{"formula": "Ir4CoY", "sg": "Cmmm", "case": "under an applied pressure of 2.5 GPa", "xc": "DFT-PBEsol", "DOS near EF (about ±0.2 eV) [states/eV per atom]": 1.313}
{"formula": "In3Pd2Y3", "sg": "P-62m", "case": "-2.4% biaxial strain parallel to (0001), zero out-of-plane strain", "xc": "DFT (r2SCAN)", "DOS near EF (about ±0.2 eV) [states/eV per atom]": 0.573, "energy difference ΔE with respect to the unstrained lattice [meV/atom]": 17.09, "⟨σ∥⟩ (tension positive) [GPa]": -5.089}
{"formula": "ZnRh4Sc2Ge", "sg": "R-3m", "xc": "MS-B86bl", "DOS near EF (about ±0.2 eV) [states/eV per atom]": 0.132}
{"formula": "Ge2SnSe2Te2", "sg": "C2/m", "xc": "TASK", "DOS near EF (about ±0.2 eV) [states/eV per atom]": 0.298}
{"formula": "TaRuCo2", "sg": "P4/mmm", "case": "+2.4% uniaxial strain along [100], other dimensions held", "xc": "rSCAN", "DOS near EF (about ±0.2 eV) [states/eV per atom]": 0.988, "average electron speed at the Fermi level [10⁵ m/s]": 3.290}
{"formula": "Fe5RhPt2", "sg": "I4/mmm", "xc": "DFT (LDA)", "DOS near EF (about ±0.2 eV) [states/eV per atom]": 1.340, "spin polarization ratio near the Fermi energy [%]": 3.38, "largest atomic spin magnetic moment [μB]": 2.499}
{"formula": "Ge2Si", "sg": "I4/mcm", "xc": "AM05", "DOS near EF (about ±0.2 eV) [states/eV per atom]": 0.417}
{"formula": "ZrWTaS6", "sg": "Cm", "xc": "DFT (LDA)", "DOS near EF (about ±0.2 eV) [states/eV per atom]": 0.417}
{"formula": "MoTa6", "sg": "I4/mmm", "case": "-4.5% biaxial strain parallel to (110)", "xc": "DFT (r2SCAN)", "DOS near EF (about ±0.2 eV) [states/eV per atom]": 1.095, "energy difference ΔE with respect to the unstrained lattice [meV/atom]": 70.22, "⟨σ∥⟩ (tension positive) [GPa]": -14.88}
{"formula": "Ru6CoCu", "sg": "Pm-3", "xc": "DFT-PBEsol", "DOS near EF (about ±0.2 eV) [states/eV per atom]": 1.282, "spin polarization ratio near the Fermi energy [%]": 6.73, "largest atomic spin magnetic moment [μB]": 1.178}
{"formula": "Ag6Au2P", "sg": "Immm", "xc": "DFT-PBEsol", "DOS near EF (about ±0.2 eV) [states/eV per atom]": 0.314, "G_Hill [GPa]": 28.61, "Young's modulus (Voigt–Reuss–Hill average) [GPa]": 79.98, "Hill-averaged Poisson ratio": 0.398, "longitudinal acoustic velocity (polycrystalline average) [km s⁻¹]": 3.752, "vt (polycrystal) [km s⁻¹]": 1.547}
{"formula": "NiTiGeSi", "sg": "Pmn21", "xc": "MS2", "DOS near EF (about ±0.2 eV) [states/eV per atom]": 0.285}
{"formula": "Fe5V4Ge", "sg": "P4/mmm", "xc": "MS-B86bl", "remark": "doubtful", "DOS near EF (about ±0.2 eV) [states/eV per atom]": 0.752, "spin polarization ratio near the Fermi energy [%]": 42.81, "largest atomic spin magnetic moment [μB]": 2.062}
{"formula": "RhHf3", "sg": "Cmcm", "xc": "mBEEF", "DOS near EF (about ±0.2 eV) [states/eV per atom]": 0.841}
{"formula": "ordered Ta0.5Nb1.5CoSi2", "sg": "Cm", "xc": "DFT-PBEsol", "DOS near EF (about ±0.2 eV) [states/eV per atom]": 0.620}
{"formula": "B4N2AsSb", "sg": "P-4m2", "xc": "DFT-PBEsol", "DOS near EF (about ±0.2 eV) [states/eV per atom]": 0.146}
{"formula": "YRh2GaGe", "sg": "P4/nmm", "xc": "MVS", "DOS near EF (about ±0.2 eV) [states/eV per atom]": 0.588}
{"formula": "HfMoVTe6", "sg": "P3m1", "xc": "MS-PBEl", "DOS near EF (about ±0.2 eV) [states/eV per atom]": 0.442, "spin polarization ratio near the Fermi energy [%]": 32.65, "largest atomic spin magnetic moment [μB]": 1.614}
{"formula": "Li7Au3", "sg": "C2/m", "xc": "HISS", "DOS near EF (about ±0.2 eV) [states/eV per atom]": 0.281}
{"formula": "Sn4Pd", "sg": "Ccce", "case": "+1% biaxial strain parallel to (001)", "xc": "DFT-PBEsol", "remark": "doubtful", "DOS near EF (about ±0.2 eV) [states/eV per atom]": 0.406, "energy difference ΔE with respect to the unstrained lattice [meV/atom]": 1.504}
{"formula": "NiPtCo2", "sg": "Amm2", "case": "-1.5% biaxial strain parallel to (100)", "xc": "DFT-PBEsol", "remark": "doubtful: the average over energy may be far from the value at the Fermi level itself, and can even change the other way", "DOS near EF (about ±0.2 eV) [states/eV per atom]": 0.970, "spin polarization ratio near the Fermi energy [%]": -67.55}
{"formula": "Al3PdAg2", "sg": "P3m1", "xc": "WC", "remark": "doubtful", "DOS near EF (about ±0.2 eV) [states/eV per atom]": 0.292}
{"formula": "Zr3O", "sg": "P6322", "xc": "DFT (r2SCAN)", "DOS near EF (about ±0.2 eV) [states/eV per atom]": 0.631}
{"formula": "Hf3SSeTe4", "sg": "P3m1", "case": "-1.6% biaxial strain in the (0001) plane", "xc": "HSE06+D3(BJ)", "DOS near EF (about ±0.2 eV) [states/eV per atom]": 0.119}
{"formula": "Li2Pd3Sr", "sg": "P6/mmm", "xc": "DFT (r2SCAN)", "DOS near EF (about ±0.2 eV) [states/eV per atom]": 0.258}
{"formula": "SnInAu2", "sg": "R-3m", "xc": "hybrid DFT (HSE06)", "DOS near EF (about ±0.2 eV) [states/eV per atom]": 0.340, "average electron speed at the Fermi level [10⁵ m/s]": 14.01}
{"formula": "ZnScMg2", "sg": "I4/mmm", "xc": "r2SCAN+rVV10", "DOS near EF (about ±0.2 eV) [states/eV per atom]": 0.420}
{"formula": "CuAuSn6", "sg": "R-3", "xc": "DFT-PBEsol", "DOS near EF (about ±0.2 eV) [states/eV per atom]": 0.452}
{"formula": "Ti4CoAl3", "sg": "Cm", "case": "-1% biaxial strain in the (001) plane", "xc": "DFT-PBEsol", "DOS near EF (about ±0.2 eV) [states/eV per atom]": 0.976, "energy difference ΔE with respect to the unstrained lattice [meV/atom]": 1.690, "⟨σ∥⟩ (tension positive) [GPa]": -1.639}
{"formula": "Cr2B3", "sg": "Cmcm", "case": "+1.2% [100]/[001] shear strain", "xc": "DFT-PBEsol", "DOS near EF (about ±0.2 eV) [states/eV per atom]": 0.632, "energy difference ΔE with respect to the unstrained lattice [meV/atom]": 0.825, "shearing stress [GPa]": 2.875}
{"formula": "Pd4AuLu", "sg": "F-43m", "xc": "MS0", "DOS near EF (about ±0.2 eV) [states/eV per atom]": 0.514}
{"formula": "P4Te3", "sg": "R-3m", "xc": "DFT (r2SCAN)", "DOS near EF (about ±0.2 eV) [states/eV per atom]": 0.143, "G_Hill [GPa]": 17.18, "Young's modulus (Voigt–Reuss–Hill average) [GPa]": 42.72, "elastic modulus C11 [GPa]": 107.8, "elastic modulus C12 [GPa]": 43.21, "elastic modulus C13 [GPa]": 26.05}